DFT results

With r2SCAN, we obtain for CdSiBi2 [I-42d] (uniaxial strain ε = +2% along [100]) (remark: without LO-TO splitting) a top optical phonon of 295 cm⁻¹.